Crystal & Space group & Case & Theory & Remark & Result \\
\hline
SrGeTe₂ & P4/mmm, tetragonal & - & DFT-PBEsol & - & formation energy -0.78 eV per atom \\
HgSnGePAs & Pm & - & RPA@r2SCAN & - & formation energy 0.03 eV per atom \\
C₆Cl₂P₂S₄ & P2₁/c, monoclinic & - & r2SCAN+D3(BJ) & - & mean distance from the P site to its first shell of neighbours 1.735 Å \\
LaAu₅ & P6/mmm, hexagonal & - & DFT-HSE06 & - & formation energy -0.47 eV per atom \\
NbW₇ & P4/mmm, tetragonal & +1.2% uniaxial strain along [110] & DFT-PBEsol & - & density of states within about 0.2 eV of the Fermi level 0.372 states/eV per atom; energy relative to the unstrained cell 2.967 meV/atom; uniaxial stress, positive in tension 4.962 GPa \\
ZrIrCo₄ & F4̄3m, cubic & +1% uniaxial strain along [001] & BLYP & - & net magnetic moment 1.00 μB per atom \\
Si7C & Pm & - & SevenNet-0 (machine-learned potential) & - & formation energy 0.19 eV per atom \\
TiV₃In₂C₂ & P3m1, trigonal & - & AM05 & doubtful: it includes the strain energy of another functional's geometry & formation energy -0.50 eV per atom \\
ordered CsInAs₀.₇₅P₀.₂₅ & P1, triclinic & - & DFT-PBEsol & - & formation energy -0.43 eV per atom \\
La₂RhCuB₂N₂ & P4̄m2, tetragonal & - & DFT-PBEsol & - & formation energy -1.01 eV per atom \\
Mg₂ZrVN₄ & P2/m, monoclinic & - & DFT-PBEsol & - & volume 10.2 Å³ per atom \\
Na₅HF₄ & C2/m, monoclinic & +1% biaxial strain in the (010) plane & DFT-HSE06 & - & volume 12.9 Å³ per atom \\
W₂Co & Cmcm, orthorhombic & - & DFT-PBEsol & - & volume 13.9 Å³ per atom \\
ordered Ba₁.₅Ca₀.₅Ag₂SeTeF₂ & I4mm, tetragonal & - & r2SCAN0 & - & theoretical band gap 2.88 eV \\
Hg4SSeTe2 & I-4 & - & MACE-MPA-0 (machine-learned potential) & - & bulk modulus 37 GPa \\
ordered CuIn₀.₅Al₀.₅O₂ & P2/m, monoclinic & +1% biaxial strain in the (100) plane & DFT-r2SCAN & - & energy relative to the unstrained cell 1.529 meV/atom; mean in-plane stress, positive in tension 2.280 GPa \\